Computed values

Formula & Symmetry & System & Method & Result \\
\hline
trigonal GaIn$_{2}$N$_{3}$ & P3m1 & - & PET-OMAD-S (machine-learned potential) & shear modulus (Hill average) 59.20 GPa; Young's modulus (Hill average) 155.9 GPa; elastic constant C11 230.9 GPa; elastic constant C12 97.77 GPa; elastic constant C13 85.11 GPa; elastic constant C33 279.8 GPa \\
trigonal C$_{6}$HfTa$_{5}$ & P$\bar{3}$m1 & - & PET-OMat-S (machine-learned potential) & shear modulus (Hill average) 184.1 GPa; Young's modulus (Hill average) 458.1 GPa; elastic constant C11 532.9 GPa; elastic constant C12 165.9 GPa; elastic constant C13 198.3 GPa; elastic constant C33 495.6 GPa \\
tetragonal O$_{6}$RuSr$_{2}$Zr & P4/mmm & - & SevenNet-0 (machine-learned potential) & shear modulus (Hill average) 67.81 GPa; Young's modulus (Hill average) 176.8 GPa; elastic constant C11 273.2 GPa; elastic constant C12 88.80 GPa; elastic constant C13 90.65 GPa; elastic constant C33 267.1 GPa \\
CaAgAs & P63/mmc & on the lattice of CaAuAs & SevenNet-0 (machine-learned potential) & shear modulus (Hill average) 16.19 GPa; Young's modulus (Hill average) 43.72 GPa; elastic constant C11 105.1 GPa; elastic constant C12 78.15 GPa; elastic constant C13 24.65 GPa; elastic constant C33 45.93 GPa \\
tetragonal Li$_{6}$S$_{8}$SnW & P$\bar{4}$2m & - & PET-MAD-S 1.6 (machine-learned potential) & shear modulus (Hill average) 4.24 GPa; Young's modulus (Hill average) 11.15 GPa; elastic constant C11 26.95 GPa; elastic constant C12 2.50 GPa; elastic constant C13 1.20 GPa; elastic constant C33 27.18 GPa \\
HgGeN2 & P3m1 & - & PET-MAD-S 1.6 (machine-learned potential) & shear modulus (Hill average) 53.05 GPa; Young's modulus (Hill average) 139.9 GPa; elastic constant C11 169.4 GPa; elastic constant C12 82.01 GPa; elastic constant C13 94.09 GPa; elastic constant C33 338.6 GPa \\
tetragonal BGaP$_{2}$ & P$\bar{4}$m2 & - & DFT (PBEsol) & shear modulus (Hill average) 83.95 GPa; Young's modulus (Hill average) 203.2 GPa; elastic constant C11 233.7 GPa; elastic constant C12 34.88 GPa; elastic constant C13 72.37 GPa \\
MgZnSc4O8 & F-43m & - & MACE-MPA-0 (machine-learned potential) & shear modulus (Hill average) 70.24 GPa; Young's modulus (Hill average) 182.1 GPa; elastic constant C11 217.8 GPa; elastic constant C12 114.4 GPa; elastic constant C44 86.23 GPa; Poisson's ratio (Hill average) 0.296 \\